First-principles data

1. amorphous indium gallium zinc oxide with an atomic ratio of In:Ga:Zn = 2:1:2, O atom (bonded to 2 In and 1 Zn; to 2 In and 2 Zn without the defect; 1.57 Å from the defect) at interstitial H (charge -1; as a hydroxyl; nearest metals Zn at 2.6 Å, In at 2.6 Å, In at 2.9 Å, In at 2.9 Å and In at 3.0 Å): LAK on r2SCAN geometries (remark: such values missed their lab check; a learned potential made the glass; it may ionize in a larger cell; metals trap two of the electrons, and in HSE06 such forms are almost never as stable as charge +1) quadrupole coupling C_Q of ¹⁷O 2.21 MHz
2. V_O–2H complex near the a-SiO2/β-Ga2O3(-201) interface, depth 1.0 Å in β-Ga2O3 (from interface 1): HSE (remark: one site in one model; the passivant doesn't stay bonded at the defect; includes a wider rearrangement of the stack; not checked against measurements) binding energy (positive if bound) relative to 2 free H atoms (Fermi level at the VBM of β-Ga2O3) 9.78 eV, binding energy (positive if bound) relative to 2 free H atoms (Fermi level at mid-gap of β-Ga2O3) 5.59 eV